| Compound | Method | Remark | Result | observed |
|---|---|---|---|---|
| indium nitride (101̄0) [P6₃mc] deposited on lanthanum yttrium oxide (110) [Pnma] | r2SCAN+rVV10 with HSE06 band edges | - | ΔE_v (film relative to the substrate) 1.89 eV; ΔE_c (film relative to the substrate) -3.78 eV | - |
| magnesium niobate (100) [Pbcn] with an InGaO₃(0001) [P6₃/mmc] overlayer | r2SCAN+rVV10 | - | work of separation (WoS) 1.07 J/m²; d_min (film–substrate) 1.91 Å; interface dipole Δ 1.87 eV | - |
| germanium(111) [Fd3̄m] with a Ca₃GeO(110) [Imma] overlayer, fit 3 | r2SCAN+rVV10 | - | work of separation (WoS) 2.39 J/m²; d_min (film–substrate) 1.85 Å; interface dipole Δ -1.35 eV | - |
| Zr₂Ni(211) [I4/mcm] with a platinum manganese (110) [P4/mmm] overlayer | r2SCAN+rVV10 | - | work of separation (WoS) 4.15 J/m²; d_min (film–substrate) 2.39 Å; Φ(film) − Φ(substrate) 0.560 eV | - |
| Fm-3m LaS(100) on R-3m B6As(10-11) | r2SCAN+rVV10 | this method failed a lab check: work of separation | work of separation (WoS) 1.74 J/m² | - |
| Cmcm TaB(001) on Fm-3m MgO(100) | r2SCAN+rVV10 | - | d_min (film–substrate) 2.22 Å; interface dipole Δ 1.66 eV | - |
| Fm-3m Al(111) on P-3m1 MgBe2N2(0001), fit 4 | r2SCAN+rVV10 | - | d_min (film–substrate) 2.20 Å; interface dipole Δ 1.80 eV | - |
| niobium-germanium(111) [Pm3̄n] with a niobium-tin(111) [Pm3̄n] overlayer, fit 2 | r2SCAN+rVV10 | - | work of separation (WoS) 4.91 J/m²; d_min (film–substrate) 2.60 Å; Φ(film) − Φ(substrate) -0.258 eV | - |
| bismuth telluride (0001) [R3̄m] with a ThCu₂P₂(0001) [P3̄m1] overlayer | r2SCAN+rVV10 | - | work of separation (WoS) 0.577 J/m²; d_min (film–substrate) 2.74 Å; interface dipole Δ -0.0463 eV | - |
| a-Si₀.₈B₀.₂O₁.₃₈N₀.₃₅ deposited on gallium nitride | r2SCAN with hybrid band edges | a learned potential made the glass; this method failed a lab check: barrier for electrons | ΔE_c (barrier for electrons) 3.94 eV | - |
| vanadium dihydride (111) [Fm3̄m] with a cobalt disilicide (111) [Fm3̄m] overlayer | r2SCAN+rVV10 | - | work of separation (WoS) 2.09 J/m²; d_min (film–substrate) 1.78 Å; Φ(film) − Φ(substrate) 0.580 eV | - |
| dicobalt boride (101) [I4/mcm] contact on SrZrN₂(101̄4) [R3̄m] | r2SCAN+rVV10 with HSE06 band edges | this method failed a lab check: a barrier's change between two metals on one substrate | n-type SBH 0.0706 eV; p-type SBH 1.08 eV | - |
| Fd-3m ZnRh2O4(100) on P4/nmm SrHCl(001) | r2SCAN+rVV10 with HSE06 band edges | - | ΔE_v (film relative to the substrate) 0.341 eV; ΔE_c (film relative to the substrate) -1.77 eV | - |
| hafnium monosilicide (110) [Pnma] with a magnesium(101̄0) [P6₃/mmc] overlayer | r2SCAN+rVV10 | - | work of separation (WoS) 1.81 J/m²; d_min (film–substrate) 2.62 Å; Φ(film) − Φ(substrate) -0.183 eV | - |
| yttrium scandate (110) [Pnma] deposited on tellurium trioxide (011̄2) [R3̄c] | r2SCAN+rVV10 with HSE06 band edges | - | ΔE_v (film relative to the substrate) 0.292 eV; ΔE_c (film relative to the substrate) 3.45 eV | - |
| gallium arsenide (110) [F4̄3m] deposited on hafnium oxide (110) [Fm3̄m] | r2SCAN+rVV10 with HSE06 band edges | - | ΔE_v (film relative to the substrate) 3.17 eV; ΔE_c (film relative to the substrate) -0.960 eV | the interface of GaAs with HfO2: valence band offset 2.85 eV (GaAs's edge is the higher); the interface of HfO2 with GaAs: conduction band offset 1.9 eV (in size) |